First-principles data

* monoclinic Li2MnSbSe4 in P2/m: DFT-r2SCAN bare plasma frequency ω_pl 2.19 eV, root-mean-square Fermi velocity 3.02 ×10⁵ m/s, ρ_0λ product 32.5 ×10⁻¹⁶ Ω m², smallest intraband plasma frequency 1.73 eV, highest plasma frequency ω_p in any direction 2.51 eV, product of bulk resistivity and mean free path (ρ_0λ) along the optimal axis 25.3 ×10⁻¹⁶ Ω m²
* orthorhombic CaAl2 in Imma: DFT-r2SCAN bare plasma frequency ω_pl 3.37 eV, root-mean-square Fermi velocity 5.69 ×10⁵ m/s, ρ_0λ product 26.4 ×10⁻¹⁶ Ω m², smallest intraband plasma frequency 2.51 eV, highest plasma frequency ω_p in any direction 3.90 eV, product of bulk resistivity and mean free path (ρ_0λ) along the optimal axis 21.4 ×10⁻¹⁶ Ω m²
* tetragonal Y2RuRh in P4/mmm: DFT-r2SCAN bare plasma frequency ω_pl 5.85 eV, root-mean-square Fermi velocity 7.80 ×10⁵ m/s, ρ_0λ product 11.6 ×10⁻¹⁶ Ω m², smallest intraband plasma frequency 5.72 eV, highest plasma frequency ω_p in any direction 5.92 eV, product of bulk resistivity and mean free path (ρ_0λ) along the optimal axis 11.3 ×10⁻¹⁶ Ω m²
* monoclinic Mg2PdSn2 in C2/m: DFT-r2SCAN bare plasma frequency ω_pl 4.35 eV, root-mean-square Fermi velocity 6.88 ×10⁵ m/s, ρ_0λ product 19.7 ×10⁻¹⁶ Ω m², smallest intraband plasma frequency 3.23 eV, highest plasma frequency ω_p in any direction 5.48 eV, product of bulk resistivity and mean free path (ρ_0λ) along the optimal axis 13.8 ×10⁻¹⁶ Ω m²